Al3AsSb2 (space group P3m1) was studied in PBE, where its volume per atom equals 28.0 Å³ per atom. Experiment gives unstrained TiN (cubic, Fm-3m) a shear modulus of 192 GPa and a Young's modulus of 370 GPa. TiN (space group Fm-3m) (on the lattice of InN) was studied in PBEsol, where its D(E) averaged from about 0.2 eV below to about 0.2 eV above E_F equals 0.630 states/eV per atom, its average electron speed at the Fermi level equals 5.175 10⁵ m/s, its shear modulus (VRH average) equals 58.25 GPa, its polycrystalline Young's modulus (Hill) equals 130.5 GPa, its elastic stiffness coefficient c11 equals 82.11 GPa and its elastic stiffness coefficient c12 equals 44.74 GPa. Within SevenNet-0 (machine-learned potential), B3PSb2 (space group P3m1) (+2% (0001) biaxial strain, out-of-plane dimension fixed) is found to have a ΔE vs. the undeformed cell of 11.61 meV per atom and an avg. in-plane stress (+ = tension) of 5.418 GPa. Within LDA+U, LaScCr2O6 (space group R3) (under 5 GPa) is found to have a net magnetic moment μ of 0.00 μB per atom. Within PBEsol, Sn3N4 (space group P31c) (remark: doubtful: the gap is so narrow that the bands may be inverted) is found to have a harmonic mean of the directional hole effective masses of 1.489 m_e. Within PET-OMat-S (machine-learned potential), AuCuSn2 (space group Imm2) is found to have a K_0 of 76 GPa. Within MACE-MPA-0 (machine-learned potential), Re3P (space group I-42m) is found to have a shear modulus (VRH average) of 99.59 GPa, a polycrystalline Young's modulus (Hill) of 274.3 GPa, an elastic stiffness coefficient c11 of 548.6 GPa, an elastic stiffness coefficient c12 of 362.5 GPa, an elastic stiffness coefficient c13 of 289.4 GPa and an elastic stiffness coefficient c33 of 430.3 GPa. Within PBE, cubic Pb2ScTaO6 (space group Fm-3m) is found to have an enthalpy of formation of -2.33 eV per atom. LiPd2FeO4 (space group C2/m) (+3% (010) biaxial strain, out-of-plane dimension fixed) was studied in PBEsol, where its D(E) averaged from about 0.2 eV below to about 0.2 eV above E_F equals 0.434 states/eV per atom, its spin polarisation of the electronic states near the Fermi level equals -17.34 %, its largest on-site spin moment equals 1.955 μB, its ΔE vs. the undeformed cell equals 23.70 meV per atom and its avg. in-plane stress (+ = tension) equals 11.44 GPa. LiCl (space group Fm-3m) (under 3 GPa) was studied in rev-vdW-DF2, where its harmonic mean of the directional hole effective masses equals 1.236 m_e. Within PBE, CaSO4 (space group F-43m) (+1% uniaxial strain along [111]) is found to have a ΔE vs. the undeformed cell of 0.136 meV per atom and a stress along the uniaxial loading direction (positive for tension) of 0.252 GPa. Within PW91, MnVP2 (space group P-3m1) is found to have a net magnetic moment μ of 0.38 μB per atom. Within PBEsol, β-NiZn (space group Pm-3m) (under uniaxial strain of -2.4% in the [001] direction) is found to have a D(E) averaged from about 0.2 eV below to about 0.2 eV above E_F of 0.533 states/eV per atom, an average electron speed at the Fermi level of 5.125 10⁵ m/s and a stress along the uniaxial loading direction (positive for tension) of 0.367 GPa. In experiments on GaP (F-43m), the formation enthalpy is -24.4 kcal/mol, or -0.529 eV/atom (sphalerite, 298 K, dissociation pressure). zinc-blende GaP was studied in PBE, where its enthalpy of formation equals -0.42 eV per atom. K2BiSbF12 (space group Cmmm) (under uniaxial strain of +1.5% in the [100] direction) was studied in PET-OMAD-S (machine-learned potential), where its volume per atom equals 17.7 Å³ per atom. SnCO4 (space group Cc) was studied in PW91, where its electron effective mass equals 0.66 m_e. Within PBEsol, MnCo4Ni3 (space group P-4m2) (under uniaxial strain of +2% in the [001] direction) is found to have a D(E) averaged from about 0.2 eV below to about 0.2 eV above E_F of 0.991 states/eV per atom, a spin polarisation of the electronic states near the Fermi level of -38.15 %, a largest on-site spin moment of 3.056 μB, a ΔE vs. the undeformed cell of 2.078 meV per atom and a stress along the uniaxial loading direction (positive for tension) of 3.222 GPa. wurtzite HgS (space group P63mc) (on the lattice of CdS) was studied in PET-OMAD-S (machine-learned potential), where its shear modulus (VRH average) equals 11.73 GPa, its polycrystalline Young's modulus (Hill) equals 33.19 GPa, its elastic stiffness coefficient c11 equals 82.78 GPa, its elastic stiffness coefficient c12 equals 63.20 GPa, its elastic stiffness coefficient c13 equals 49.84 GPa and its elastic stiffness coefficient c33 equals 94.10 GPa. A sheet of SnIn2Te4 was studied in LDA, where its E_vac − E_F equals 5.25 eV. Ge3C (space group P-4m2) was studied in LDA, where its Debye temperature (elastic) equals 446.1 K. Within PBEsol, LiScS2 (space group R-3m) (-3% (0001) biaxial strain, out-of-plane dimension fixed) is found to have a low-frequency dielectric constant of 17.8. Mo3CrN4 (space group C2/m) (under uniaxial strain of +1.5% in the [0001] direction) was studied in r²SCAN+rVV10, where its net magnetic moment μ equals 0.00 μB per atom. Ge5SnSiC5 (space group Pm) (under uniaxial strain of +1% in the [010] direction) was studied in r2SCAN, where its calculated E_gap equals 0.00 eV. Within PET-OMat-S (machine-learned potential), BaLaFe2O6 (space group R32) (remark: without LO-TO splitting) is found to have a highest Γ-point phonon frequency of 592 cm-1.